WMoB₄ (R3m, #160); DFT-LDA; density of states within about 0.4 eV of the Fermi level 0.279 states/eV per atom
Ga₃Al₂AsSb₄ (Cm, #8), neutral antimony antisite on the gallium site (Sb_Ga) (site 3 of 3), 30-atom simulation cell; DFT-LDA; density of states within about 0.4 eV of the Fermi level 0.165 states/eV per atom
Sn₂Si₃Ge₅ (Cm, #8), neutral vacancy on the germanium sublattice (V_Ge) (site 5 of 5), 30-atom simulation cell; DFT (r2SCAN); density of states within about 0.4 eV of the Fermi level 0.216 states/eV per atom
Ti₇CN₆ (R3̄m, #166), substitutional oxygen on the nitrogen site (O_N) (site 2 of 3), O doping level: 16.7%; DFT-LDA; density of states within about 0.4 eV of the Fermi level 0.410 states/eV per atom
HfZrS₃Te (P3m1, #156); PBE+D3(BJ); density of states within about 0.4 eV of the Fermi level 0.212 states/eV per atom; shear modulus (Hill average) 23.85 GPa; Young's modulus (Hill average) 58.36 GPa; elastic constant C11 105.8 GPa; elastic constant C12 20.95 GPa; elastic constant C13 11.20 GPa
NbMo₃S₅Se₃ (P3m1, #156), neutral selenium antisite on the sulfur site (Se_S) (site 3 of 5), 36-atom simulation cell; GFN1-xTB (tight binding); density of states within about 0.4 eV of the Fermi level 0.319 states/eV per atom
TaRu2Al (P4/mmm), Ir substituting for Ru, 1 in 16; DFT-LDA; density of states within about 0.4 eV of the Fermi level 0.320 states/eV per atom
HfZr₂Ti₂N₅ (Cm, #8), substitutional carbon on the nitrogen site (C_N) (next to 1 Hf, 1 Ti and 4 Zr), 1 out of 15; r2SCAN+D3(BJ)-ATM; density of states within about 0.4 eV of the Fermi level 0.362 states/eV per atom
TiV₂TaSi₄ (Pmm2, #25); DFT (r2SCAN); density of states within about 0.4 eV of the Fermi level 0.547 states/eV per atom
Ta₃Ti₂C₅ (C2/m, #12), substitutional niobium on the tantalum site (Nb_Ta) (site 1 of 2), Nb doping level: 16.7%; r2SCAN+rVV10; density of states within about 0.4 eV of the Fermi level 0.287 states/eV per atom
Ti₆AlSiC₄ (P6̄m2, #187), neutral hydrogen at an interstitial site (Hᵢ), 48-atom simulation cell; DFT (r2SCAN); density of states within about 0.4 eV of the Fermi level 0.299 states/eV per atom
gold; DFT (PBE) (remark: doubtful: the k-mesh, or the interpolation on it, may be too coarse); density of states within about 0.4 eV of the Fermi level 0.356 states/eV per atom
WReS₃Se (P3m1, #156); RPBE; density of states within about 0.4 eV of the Fermi level 0.367 states/eV per atom
Pt₂Bi₃ (P6₃/mmc, #194), substitutional lead on the bismuth site (Pb_Bi) (4-fold site), Pb doping level: 16.7%; DFT-LDA; density of states within about 0.4 eV of the Fermi level 0.493 states/eV per atom
theta-Al₂Cu (I4/mcm, #140), substitutional cadmium on the aluminum site (Cd_Al), 1 out of 16; DFT (PBE); density of states within about 0.4 eV of the Fermi level 0.362 states/eV per atom
WSnSe₄ (P6̄m2, #187); DFT-LDA (remark: doubtful: the average over energy may be far from the value at the Fermi level itself, and can even change the other way); density of states within about 0.4 eV of the Fermi level 0.304 states/eV per atom
MoNbS4 (P-6m2), neutral Mo vacancy, 24-atom cell; optB88-vdW; density of states within about 0.4 eV of the Fermi level 0.718 states/eV per atom
Ti₃NiSi₄ (Pm, #6); rev-vdW-DF2; density of states within about 0.4 eV of the Fermi level 0.520 states/eV per atom
Be₃La₂AsP₃ (P6̄m2, #187); DFT (PBE); density of states within about 0.4 eV of the Fermi level 0.213 states/eV per atom
LiCu3 (I4/mmm), neutral Li vacancy, 32-atom cell; DFT (r2SCAN) (remark: doubtful); density of states within about 0.4 eV of the Fermi level 0.307 states/eV per atom
Zr₃PtS₄Te₄ (Pm, #6), neutral vacancy on the sulfur sublattice (V_S) (site 3 of 4), 24-atom simulation cell; r2SCAN+rVV10; density of states within about 0.4 eV of the Fermi level 0.290 states/eV per atom
AlCu (P4/mmm); DFT (PBE); density of states within about 0.4 eV of the Fermi level 0.321 states/eV per atom
NbTi₃C₂Si₂ (Pmm2, #25), neutral vacancy on the titanium sublattice (V_Ti) (site 1 of 3), 32-atom simulation cell; DFT (PBEsol); density of states within about 0.4 eV of the Fermi level 0.652 states/eV per atom
Hf4AlN3 (P63/mmc), Si substituting for Al, 16.7% Si; DFT (PBE); density of states within about 0.4 eV of the Fermi level 0.262 states/eV per atom